Computed values

We ran PET-MAD-S 1.6 (machine-learned potential) on TiNb2TaC4 (P2/m, no. 10) and found that its bulk modulus is 237 GPa. When LuNi2 Laves phase is calculated with DFT (PBE), the density of states within about 0.2 eV of the Fermi level is 0.681 states/eV per atom. When Pb2SnTiO6 (Fm-3m) is calculated with DFT (PBE), the calculated smallest direct gap is 2.547 eV. We ran SevenNet-0 (machine-learned potential) on RuV2NbO8 (Cmmm) and found that its bulk modulus is 193 GPa. We ran DFT (PBEsol) on Ga5AlP4As2 (Cm, no. 8) (-3% biaxial strain parallel to (100)) and found that its longest distance from As to its first shell of neighbours is 2.415 Å and its strain normal to the (100) plane is 2.698 %. When Sc2YN3 (P-3m1, no. 164) is calculated with DFT (PBE) (remark: doubtful: it includes the strain energy of another functional's geometry), the energy of formation is -1.80 eV per atom. We ran DFT-LDA on MoCoSi (F-43m, no. 216) (remark: doubtful: the smearing may have much effect on the result) and found that its density of states within about 0.2 eV of the Fermi level is 1.544 states/eV per atom and its largest spin moment on one atom is 0.000 μB. When zinc-blende aluminum monophosphide (in the GaP lattice) is calculated with rSCAN, the mean electron mass is 0.32 electron masses. We ran DFT (PBE) on tetragonal tungstia (P4/nmm, no. 129) and found that its energy of formation is -2.16 eV per atom. In experiments on WO3 (yellow, P21/c), the formation enthalpy is -840 kJ/mol (298 K). When a nanosheet of Mo3S4Se2 is calculated with GFN1-xTB (tight binding), the calculated band gap is 1.26 eV. We ran PBE+D3(BJ) on SrSnS3 (Pnma, no. 62) (ε_[100] = +3%, uniaxial) and found that its calculated band gap is 0.76 eV. When Na2Mn3Te3O16 (C2, no. 5) is calculated with r2SCAN meta-GGA, the net moment is 0.38 μB per atom. When sodium tetrahydroaluminate (NaAlH4) (I41/a, no. 88) (-4.5% biaxial strain parallel to (001)) is calculated with DFT (PBE), the energy relative to the unstrained cell is 8.118 meV/atom and the mean in-plane stress, positive in tension is -2.558 GPa. When a sheet of WSeTe (+3% biaxial strain in its plane) is calculated with r2SCAN meta-GGA, the calculated band gap is 0.96 eV. When cubic perovskite barium lithium fluoride is calculated with r2SCAN meta-GGA, the volume is 12.8 Å³ per atom. When TiHfS3Se (P3m1) is calculated with PBE+D3(BJ), the volume is 20.9 Å³ per atom.